Within DFT (r2SCAN), KAgO (space group I4/mmm) is found to have a net moment of 0.00 μB/atom.